Calculated properties

RbNa$_{2}$ScCl$_{6}$ [No. 5] by HSE06 hybrid DFT → computed smallest direct band-gap energy E$_{g}$,dir 5.85 eV, computed band gap with SOC 5.83 eV
SrLa$_{2}$ThN$_{4}$ [No. 42] by HSE06 hybrid DFT → computed smallest direct band-gap energy E$_{g}$,dir 1.56 eV, computed band gap with SOC 1.27 eV, computed minimum direct band gap with spin-orbit coupling 1.27 eV
Ca3SbN [Pm-3m] by HSE06 hybrid DFT → computed smallest direct band-gap energy E$_{g}$,dir 1.10 eV, computed band gap with SOC 0.97 eV, computed minimum direct band gap with spin-orbit coupling 0.97 eV
NaFeTiTe$_{3}$ [No. 2] by HSE06 hybrid DFT → computed smallest direct band-gap energy E$_{g}$,dir 0.71 eV, computed band gap with SOC 0.63 eV
filled skutterudite NpFe$_{4}$P$_{12}$ by HSE06 hybrid DFT → computed smallest direct band-gap energy E$_{g}$,dir 0.78 eV
MoOCl$_{4}$ (molybdenum oxytetrachloride) [No. 2] by HSE06 hybrid DFT → computed smallest direct band-gap energy E$_{g}$,dir 2.40 eV, computed band gap with SOC 2.35 eV
LiCu$_{2}$F$_{5}$ [No. 63] by HSE06 hybrid DFT → computed smallest direct band-gap energy E$_{g}$,dir 4.73 eV
K$_{6}$BaCl$_{8}$ [No. 225] by HSE06 hybrid DFT → computed smallest direct band-gap energy E$_{g}$,dir 6.64 eV, computed band gap with SOC 6.60 eV
Rb2SrNpS4 [P2/m] by r2SCAN+rVV10 → computed smallest direct band-gap energy E$_{g}$,dir 1.06 eV, computed band gap with SOC 0.99 eV
Ba$_{2}$Ag$_{2}$CuMgF$_{14}$ [No. 15] by HSE06 hybrid DFT → computed smallest direct band-gap energy E$_{g}$,dir 0.68 eV
Pd2CrO6 [P-1] by HSE06 hybrid DFT → computed smallest direct band-gap energy E$_{g}$,dir 2.19 eV
CuTi(PO$_{4}$)$_{2}$ [No. 1] by HSE06 hybrid DFT → computed smallest direct band-gap energy E$_{g}$,dir 2.02 eV